First-principles data

When trigonal InAlNSb (space group #156) is calculated with DFT (PBEsol) (remark: doubtful), the mean Fermi velocity is 3.997 10⁵ m/s.
We ran WC on B2 CoAl (space group Pm-3m) (remark: doubtful) and found that its mean Fermi velocity is 3.053 10⁵ m/s.
We ran DFT (PBEsol) on trigonal titanium chromium antimonide TiCrSb2 (space group #164) and found that its mean Fermi velocity is 2.309 10⁵ m/s and its largest spin moment on one atom is 2.417 μB.
We ran PW91 on L10 NiCu (space group P4/mmm) and found that its mean Fermi velocity is 2.891 10⁵ m/s.
We ran DFT (PBEsol) on hexagonal indium (In) (space group #194) (remark: doubtful) and found that its mean Fermi velocity is 9.529 10⁵ m/s.
When trigonal InGaNSb (space group #156) is calculated with DFT (PBEsol) (remark: doubtful), the mean Fermi velocity is 3.923 10⁵ m/s.
When BaSi (space group Cmcm) is calculated with BLYP (remark: doubtful), the mean Fermi velocity is 3.149 10⁵ m/s.
We ran DFT (PBEsol) on rhombohedral Ir-Al compound IrAl3 (space group #166) (remark: doubtful) and found that its mean Fermi velocity is 6.329 10⁵ m/s.
When rhombohedral lanthanum cobalt germanide LaCo2Ge (space group #166) is calculated with DFT-LDA, the mean Fermi velocity is 2.866 10⁵ m/s, the shear modulus (Hill average) is 42.06 GPa, the Young's modulus (Hill average) is 112.3 GPa, the elastic constant C11 is 223.0 GPa, the elastic constant C12 is 87.86 GPa and the elastic constant C13 is 67.60 GPa.
When cubic Au-Cd compound Au3Cd (space group #221) is calculated with MS2 (remark: doubtful), the mean Fermi velocity is 11.23 10⁵ m/s.
We ran r2SCAN meta-GGA on Cu3Au-type VPt3 (remark: doubtful) and found that its mean Fermi velocity is 2.950 10⁵ m/s.
When fcc palladium is calculated with PBE+rVV10L, the mean Fermi velocity is 2.929 10⁵ m/s.
We ran DFT (PBEsol) on face-centered cubic silver and found that its mean Fermi velocity is 14.12 10⁵ m/s.
We ran DFT (PBEsol) on tetragonal Sc-Ta-Ru-Fe compound ScTaRuFe (space group #99) (remark: doubtful) and found that its mean Fermi velocity is 3.001 10⁵ m/s.
We ran DFT (PBE) on tetragonal GeAlAsSe (space group #123) (remark: doubtful) and found that its mean Fermi velocity is 7.538 10⁵ m/s.